{"formula": "α-cristobalite SiO2(101) surface with 4.9 single silanol groups per nm²", "case": "band of the Si-O stretch of OH bonded to Hf and Si (one mode per cell) at the reacting site after the step Hf-O-H* + ZrCl4 → Hf-O-ZrCl3* + HCl (earlier: HfCl4 binds at O-H and loses Cl as HCl, then H2O replaces the grafted group's Cl with OH, releasing HCl (three times)), 1.6 nm² cell", "xc": "PBEsol", "remark": "not checked against measurements; the product may have lower forms; less sure, as it couples to atoms that were held", "absolute IR intensity A per cell (E-field perpendicular to the surface) [km/mol]": 0.7}